Calculated properties

- Cu(100) surface alloy with 25 at.% Ru in the outermost layer: r2SCAN+rVV10 (remark: the slab's magnetism may be an artefact; the added element's arrangement is assumed) work function 4.8 eV
- a single S adatom on Ru(0001): GGA-PBEsol (remark: not checked against measurements) adsorption energy from the free atom (negative if bound) -6.299 eV
- the reaction NH* → H* + N* on Mo(321): r2SCAN+rVV10//rev-vdW-DF2 (remark: the same calculation in rev-vdW-DF2 missed its lab check) activation barrier from the adsorbed reactant 1.05 eV
- β-Si3N4 (P63/m), interstitial Rh, in its lowest form at each charge: r²SCAN (remark: not checked against measurements) relaxation volume (charge 0) 3.3 Å³
- amorphous InGaZnO4 generated with a cooling rate of 270 K/ps, O atom (bonded to 1 In, 1 Ga and 1 Zn; 2.74 Å from the defect) at an O vacancy holding one H (charge +1; as H on metal; the missing O was bonded to 2 In, 1 Ga and 1 Zn; nearest metals Ga at 1.8 Å, In at 2.2 Å, In at 2.3 Å, Zn at 2.4 Å and In at 3.6 Å): HSE06 on r2SCAN geometries (remark: such values missed their lab check; a learned potential made the glass; the sign means little, as η is near 1) quadrupole coupling C_Q of ¹⁷O -2.65 MHz
- the third transition state in the aqueous cleavage of the B-O bond of B(OH)F-OSi(OH)3 (a cluster model of borosilicate glass) by acid hydrolysis with H3O⁺, 3 further explicit waters, etchant at 1 mol/L, associative path; at this point: B-O breaks: ωB97M-V/SMD//B3LYP-D4 B-O Wiberg bond order (bond to the leaving group) 0.31, intrinsic atomic orbital charge on the central B 1.01 e, intrinsic atomic orbital charge on the leaving O -0.81 e
- reaction Pt(CH3)2(cod)(g) + SiH4(g) → PtSi(s) + 2 CH2CHCCH(g) + 4 H2(g) + 2 CH3(g), cod: 1,5-cyclooctadiene: CCSD(T) with measured sublimation enthalpies and rev-vdW-DF2's formation energy of the solid reaction enthalpy at 298 K 6.10 eV
- epitaxial Al strained to the in-plane lattice of Ru(0001): GGA-PBEsol (remark: the same calculation in r2SCAN+rVV10 missed its lab check on wetting) energy per atom to add monolayer 1 from the unstrained bulk metal (negative if it wets) -0.97 eV, energy per atom to add monolayer 2 from the unstrained bulk metal -0.15 eV, energy per atom to add monolayer 3 from the unstrained bulk metal 0.16 eV, change in surface energy from the first monolayer, against the bulk metal -2.48 J/m², binding energy per atom of the first monolayer against free atoms (positive if bound) 4.78 eV, energy per atom to bury the first monolayer under the substrate's top layer 0.21 eV
- one cobalt atom on an unsupported, defect-free monolayer of 1H-NbS2: r2SCAN+rVV10 on rev-vdW-DF2 geometries (remark: this method missed its lab check; noisy, as this method makes the sheet falsely magnetic) binding energy (at its deepest site, against the free atom, positive if bound) 3.96 eV, energy relative to the free atom (at the transition state for passing through) -1.51 eV
- splitting by F⁻, with water as the solvent, of the Hf–N bond in the Hf(OH)3-NH2 cluster used to model the oxidised surface of a nitride of hafnium, pathway with the entering group first bound to the metal, at 1 M etchant with 3 more explicit waters: LC-ωPBE-D3(BJ)/SMD//B3LYP-D4 (remark: this method missed its lab check; the change with temperature is unreliable; the metal has fewer neighbors than in many solids, so may react far more easily than its film; the metal may hold too few waters; ωB97M-V's barriers on metals are below measured ones) log10 of the Eyring rate per bond in s⁻¹ (80 °C, 1 mol/L of etchant) 5.6
- rutile TiO2, H–H complex (H_i–H_i), charge +2, C1 symmetry, local vibrational mode: the 4th highest of 4, a bend or wag of H across its bond to O: r²SCAN (remark: the perfect host has unstable modes in r2SCAN) harmonic wavenumber 1067 cm-1, harmonic wavenumber (¹⁸O in place of ¹⁶O at an O 0.98 Å from the defect's H) 1066 cm-1
- TiSi (Pnma), (111)-oriented surface, outer planes as cut: Si/Ti/Si/Si at depths of 0.0/0.1/0.8/1.1 Å, axes: 6.5 × 3.6 × 5.0 Å: r2SCAN+rVV10//rev-vdW-DF2 (remark: not checked against measurements) work function 4.4 eV
- CHC* on Si/Ti-terminated Ti5Si3(0001): rev-vdW-DF2 (remark: the program warned about an electronic state) shortest bond from adsorbate C to surface Ti 1.96 Å, shortest bond from adsorbate C to surface Si 1.97 Å, C-C bond length within the adsorbate 1.41 Å, C-H bond length within the adsorbate 1.10 Å
- polar orthorhombic (Pca21) HfO2 with In on 12.5% of the cation sites and Ta on 12.5% of the cation sites, stress-free, one Hf24In4Ta4O64 SQS, homogeneous ferroelectric reversal along the tetragonal-mediated path: r²SCAN (remark: not checked against measurements; the tetragonal structure is no minimum here, so the path may pass by others) switching barrier 72.4 meV per formula unit, energy of the reversed state relative to the start, with the dopants left in place 0.0 meV per formula unit, spontaneous polarization (half the charge switched along c) 50.6 μC/cm²
- cyclo[CH2CH2CHCHCH] adsorbed on Al-terminated γ-TiAl(110): rev-vdW-DF2 (remark: this method missed its lab check) formation energy (against CH4(g) and H2(g)) 4.77 eV
- reaction SiF* + H* → HF* + Si* on Mo/Si-terminated tetragonal MoSi2(110): rev-vdW-DF2 (remark: not checked against measurements) reaction energy (each species adsorbed separately) 1.06 eV
- dissociation step *CCCC → *CCC + *C on the (111) facet of Rh: r2SCAN+rVV10//rev-vdW-DF2 (remark: the same calculation in rev-vdW-DF2 missed its lab check; the slab's lower magnetic state isn't used) activation barrier from the adsorbed reactant 1.19 eV
- gas-phase reaction e + Mg(SH)2 → SH⁺ + Mg(SH) + 2e: PBE0-D3(BJ)//ωB97X-D3(BJ) (remark: not checked against measurements) thermochemical threshold energy at 0 K 13.79 eV
- the reaction CH2CHCH2* → CH2CHCH* + H* on Co(0001): harmonic transition-state theory on rev-vdW-DF2 (remark: this method missed its lab check on barriers) log10 of the forward rate constant in s⁻¹ (200 °C) 9.0, log10 of the forward rate constant in s⁻¹ (300 °C) 9.7, log10 of the forward rate constant in s⁻¹ (400 °C) 10.2, log10 of the backward rate constant in s⁻¹ (300 °C, per site at unit coverages) 8.9
- amorphous Ga-Zn oxide (Ga:Zn = 2:1), Ga atom (bonded to 4 O; 3.19 Å from the defect) at an O vacancy holding one H (charge +1; as H on metal; the missing O was bonded to 2 Ga and 1 Zn; nearest metals Ga at 1.8 Å, Zn at 2.0 Å, Ga at 2.5 Å, Zn at 3.1 Å and Ga at 3.3 Å): r²SCAN (remark: not checked against measurements; a learned potential made the glass; without the cell's charged background, about 0.2 eV higher per unit of positive charge; with the core hole its sign may differ) initial-state Ga 1s binding-energy shift (relative to its element's mean in the defect-free film) -0.24 eV, initial-state Ga 1s binding-energy shift (relative to the same atom without the defect) -0.04 eV
- bare Cu(111) versus methylated amorphous SiO2 (SiOCH model) with 2.8 Si-CH3 per nm² and 1.4 OH per nm², initial uptake of HfCl4 after the inhibitor acetic acid (100 Pa; a full layer wherever it stays), 10 Pa precursor partial pressure: transition-state theory on rev-vdW-DF2//r2SCAN+rVV10 (no better than guessing on published processes) (remark: this method missed its lab check on sticking probabilities; first steps on ideal surfaces, not a film's selectivity; one patch of a glass that a learned potential made; the slab may have a lower form; this approach missed its lab check on selectivity; uptake on Cu(111) is rough) log10 of the uptake rate on Cu(111) over that on SiOCH (150 °C) 8.0, log10 of the uptake rate on Cu(111) over that on SiOCH (250 °C) 6.2
- cubic In2O3, atom: In with 6 O at 2.18 Å: r2SCAN ΔSCF (remark: such values missed their lab check) core-level In 3d binding-energy shift (relative to the mean over In's sites in the perfect crystal) -0.04 eV
- acetone adsorbed on bare monoclinic HfO2(-111), coverage 0.76 per nm², intact: r2SCAN+rVV10 (remark: a bond of the surface opens) adsorption energy (negative if bound) -1.75 eV
- Ir4YB4 (P42/n), r2SCAN-optimized geometry: PBEsol + Boltzmann transport with a constant mean free path (remark: the same calculation in r2SCAN missed its lab check; so anisotropic that a polycrystal's value can lie far from the mean) ordinary weak-field Hall coefficient at 295 K (negative if electron-like) (field along a) 4.11 ×10⁻¹⁰ m³/C, ordinary weak-field Hall coefficient at 295 K (negative if electron-like) (field along c) -4.06 ×10⁻¹⁰ m³/C, ordinary weak-field Hall coefficient at 295 K (negative if electron-like) (averaged over directions) 1.39 ×10⁻¹⁰ m³/C
- •N≡Ga3 center near the interface of Al2O3 on Al0.25Ga0.75N(0001), Al2O3/Al0.25Ga0.75N interface 2, nitrogen-polar (000-1) orientation of the Al0.25Ga0.75N, 1.2 Å into the Al0.25Ga0.75N: r²SCAN (remark: one site in one model; shallow levels aren't counted) stable charge with the Fermi level at the VBM of Al0.25Ga0.75N 0.00 e, stable charge with the Fermi level at the CBM of Al0.25Ga0.75N -1 e
- In2Ir (Fddd), r²SCAN geometry, a < b < c setting: PBEsol + Boltzmann transport with a constant mean free path (remark: the same calculation in r2SCAN missed its lab check) apparent carrier density from the size of the mean Hall coefficient at 295 K 5.17 ×10²² cm⁻³, Hall mobility at 295 K per nm of mean free path 0.851 cm²/(V s)
- Ru_5/1T-HfS2 (monolayer), lowest-lying isomer found, unreacted with the support: rev-vdW-DF2 (remark: the same calculation in r2SCAN+rVV10 missed its lab check; a larger cell may hold a lower, longer shape; rests on an intact structure that is metastable against reacting with the surface) binding energy per atom against isolated adatoms (positive if bound) 0.34 eV, energy to detach one atom as an isolated adatom 0.35 eV, energy per atom relative to the bulk metal 1.91 eV, binding energy per atom against free atoms (positive if bound) 5.25 eV
- gas-phase reaction Mo(NMe2)6 → MoH(NMe2)5 + MeN=CH2: ωB97M(2)//ωB97M-V (remark: not checked against measurements) activation enthalpy at 298 K (one step) 248.8 kJ/mol
- gas-phase EI fragmentation pathway TaF3Cl + e⁻ → TaF2Cl + F⁺ + 2e⁻: PBE0-D3(BJ)//ωB97X-D3(BJ) (remark: not checked against measurements) thermochemical threshold energy at 0 K 23.19 eV
- amorphous indium gallium oxide with an atomic In:Ga ratio of 1:1, O atom (neighbours Ga at 1.86 Å (which has 5 O), In at 2.08 Å (5 O), In at 2.13 Å (6 O), In at 2.48 Å (6 O); 2.78 Å from the defect) at an O vacancy holding two H (charge 0; as two H on metals; the missing O was bonded to 1 In and 2 Ga; nearest metals Ga at 1.8 Å, In at 2.1 Å, Ga at 2.9 Å, Ga at 3.0 Å and Ga at 3.3 Å): r2SCAN ΔSCF (remark: not checked against measurements; a learned potential made the glass; includes a lasting rearrangement of the glass) core-level O 1s binding-energy shift (relative to its element's mean in the defect-free film) -0.35 eV
- gas-phase dissociation MeCp⁺ → C5H4 (SMILES [C]1C=CC=C1) + CH3⁺, parent molecule: methylcyclopentadienyl radical: ωB97M-V//ωB97X-D3(BJ) (remark: not checked against measurements; a ground state's spin is unsure) dissociation energy at 0 K 6.28 eV
- AlNi (Pm-3m), brittle cleavage parallel to the (110) crystallographic plane, both surfaces Ni–Al terminated, initial interplanar distance 2.02 Å at the cleavage plane: r²SCAN rigid separation energy (at a rigid opening of 1.05 Å) 2.336 J/m², rigid separation energy (at a rigid opening of 1.4 Å) 2.925 J/m², rigid separation energy (at a rigid opening of 1.9 Å) 3.372 J/m², rigid separation energy (at a rigid opening of 2.6 Å) 3.603 J/m², rigid separation energy (at a rigid opening of 3.6 Å) 3.710 J/m², rigid separation energy (rigidly separated, far apart) 3.740 J/m²